Computed values

bare Cu(100) surface, surface Cu atom (bonded to 8 Cu, and to 2 C and Co of the adsorbate; 0.1 Å above the adsorbate-free surface's top heavy atom) beside the adsorbed product of the step CoCp(CO)2 → Co(C5H5)(CO)* + CO*, areal coverage of 0.99 per square nanometer / r²SCAN on r²SCAN+rVV10 geometries (remark: the product may have lower forms) / Bader atomic charge q(Cu) in the electronic ground state: 0.14 e / q$_{Bader}$(Cu) with the core hole (hole charge included): 0.63 e